DFT results

[RuO₂F₂(OH)]⁻(aq), trigonal bipyramidal, triplet by ωB97M-V/SMD//B3LYP-D4 with no outer waters => intrinsic atomic orbital charge on Ru 1.90 e, mean intrinsic atomic orbital charge per F ligand -0.67 e, mean intrinsic atomic orbital charge per oxo ligand -0.58 e, intrinsic atomic orbital charge on the hydroxide ligand -0.40 e, intrinsic atomic orbital charge on the most positive H 0.411 e, spin population on Ru 1.05
aqueous [Ru(NH3)4(H2O)2]²⁺, octahedral, singlet by ωB97M-V/SMD//B3LYP-D4 with no outer waters => intrinsic atomic orbital charge on Ru 0.77 e, mean intrinsic atomic orbital charge per ammonia ligand 0.24 e, mean intrinsic atomic orbital charge per water ligand 0.15 e, intrinsic atomic orbital charge on the most positive H 0.429 e
aqueous-phase [Ru(HO₂)₂(H₂O)₄]2+, octahedral, singlet, ligand bound by 2 O, protonated at O ×2; ligand, in any protonation state: peroxide by ωB97M-V/SMD//B3LYP-D4 with no outer waters => intrinsic atomic orbital charge on Ru 1.48 e, mean intrinsic atomic orbital charge per HO2 ligand -0.19 e, mean intrinsic atomic orbital charge per water ligand 0.22 e, intrinsic atomic orbital charge on the most positive H 0.454 e
[RuO(O₂)(OH)₃]⁻(aq), trigonal bipyramidal, triplet, ligand bound by 1 O; ligand, in any protonation state: peroxide by ωB97M-V/SMD//B3LYP-D4 with no outer waters (remark: a ligand is largely a radical, so the oxidation state is only formal) => intrinsic atomic orbital charge on Ru 1.67 e, intrinsic atomic orbital charge on the O2 ligand -0.65 e, mean intrinsic atomic orbital charge per hydroxide ligand -0.47 e, intrinsic atomic orbital charge on the oxo ligand -0.61 e, intrinsic atomic orbital charge on the most positive H 0.399 e, spin population on Ru 0.59
[Ru(C₆H₄O₂)(OH)(H₂O)₃] (solvent: water), octahedral, doublet, ligand bound by 2 phenolic O; ligand, in any protonation state: catecholate by ωB97M-V/SMD//B3LYP-D4 with no outer waters => intrinsic atomic orbital charge on Ru 1.29 e, intrinsic atomic orbital charge on the catecholate ligand -1.23 e, mean intrinsic atomic orbital charge per water ligand 0.16 e, intrinsic atomic orbital charge on the hydroxide ligand -0.54 e, intrinsic atomic orbital charge on the most positive H 0.440 e, spin population on Ru 0.84
aqueous [Ru(C6H4O2)(H2O)4]⁺, octahedral, doublet, ligand bound by 2 phenolic O; ligand, in any protonation state: catecholate by ωB97M-V/SMD//B3LYP-D4 with no outer waters => intrinsic atomic orbital charge on Ru 1.28 e, intrinsic atomic orbital charge on the catecholate ligand -1.07 e, mean intrinsic atomic orbital charge per water ligand 0.20 e, intrinsic atomic orbital charge on the most positive H 0.445 e, spin population on Ru 0.73
aqueous-phase [Ru(C₆H₅O₃)(H₂O)₄]2+, octahedral, doublet, ligand bound by 1 carbonyl O and 1 phenolic O; ligand, in any protonation state: maltolate by ωB97M-V/SMD//B3LYP-D4 with no outer waters => intrinsic atomic orbital charge on Ru 1.36 e, intrinsic atomic orbital charge on the maltolate ligand -0.23 e, mean intrinsic atomic orbital charge per water ligand 0.22 e, intrinsic atomic orbital charge on the most positive H 0.452 e, spin population on Ru 0.84
[Ru(C₂H₃O₂)(OH)(H₂O)₄]⁺(aq), octahedral, doublet, ligand bound by 1 carboxyl O; ligand, in any protonation state: acetate by ωB97M-V/SMD//B3LYP-D4 with no outer waters (remark: a structure keeps a stray imaginary mode) => intrinsic atomic orbital charge on Ru 1.34 e, intrinsic atomic orbital charge on the acetate ligand -0.55 e, mean intrinsic atomic orbital charge per water ligand 0.17 e, intrinsic atomic orbital charge on the hydroxide ligand -0.47 e, intrinsic atomic orbital charge on the most positive H 0.446 e, spin population on Ru 0.85